First-principles data

* (HF)4(NF3) (space group P1): optB86b-vdW energy of formation -1.2 eV/atom
* Gd₂Re₂B₂C (space group C2/m): r2SCAN energy of formation -0.5 eV/atom
* LiMgF₃ (space group Pnma): r2SCAN energy of formation -3.5 eV/atom
* SmCo₂N₂ (space group I4/mmm), nonmagnetic calculation: r2SCAN energy of formation -0.2 eV/atom
* Pd₆PbSe₂ (space group I4mm): r2SCAN energy of formation -0.3 eV/atom
* K2TiOF4 (space group Pnma): r2SCAN+rVV10 energy of formation -3.4 eV/atom
* KLuHfSe₄ (space group P2/m): r2SCAN energy of formation -1.8 eV/atom
* beta-lithium gallate: HSE06 energy of formation -2.1 eV/atom
* Rb2C6H (space group P-3m1): r2SCAN+rVV10 energy of formation -0.1 eV/atom
* Zr₆ZnBi₂ (space group P-62m): r2SCAN energy of formation -0.4 eV/atom
* PbUO₂F₄ (space group C2/m): r2SCAN energy of formation -3.1 eV/atom
* Ca2AlSi3 (space group Fmmm): r2SCAN energy of formation -0.4 eV/atom
* Ba₃WO₃N₂ (space group I4cm): r2SCAN+rVV10 energy of formation -2.2 eV/atom
* ZrGeTe (space group P4/nmm): r2SCAN energy of formation -0.9 eV/atom
* MgHfBi (space group I4/mmm): r2SCAN energy of formation -0.3 eV/atom
* MgIr2Al (space group Pmma): r2SCAN energy of formation -0.8 eV/atom
* Ta₂Si₂C₃P₂ (space group P-3m1): r2SCAN+rVV10 energy of formation -0.3 eV/atom
* LuTiNbO₆ (space group P3): HSE06 energy of formation -3.2 eV/atom
* ZrNbGe₂Sb₂ (space group P4mm): r2SCAN energy of formation -0.5 eV/atom
* KMn₄As₃ (space group R-3m): r2SCAN+rVV10 energy of formation -0.5 eV/atom
* PrGaSb₂ (space group C222₁): r2SCAN+rVV10 energy of formation -0.8 eV/atom
* Zr₃Sb (space group Pm-3n): r2SCAN energy of formation -0.5 eV/atom
* Mn3As2 (space group Pn-3m): r2SCAN energy of formation -0.3 eV/atom
* Ti₅ON₄ (space group I4/m): PBEsol energy of formation -2.1 eV/atom